Q: What does r2SCAN+U, at 300 K with vibrations give for perovskite potassium trifluoronickelate?
A: The mean atomic volume at T = 300 K including lattice vibrations from r2SCAN with a Hubbard U correction is 13.18 Å³ per atom.

Q: What does r2SCAN+U, at 300 K with vibrations give for tetragonal LiNi2FeO4 in I4/mmm?
A: The mean atomic volume at T = 300 K including lattice vibrations from r2SCAN with a Hubbard U correction is 9.11 Å³ per atom.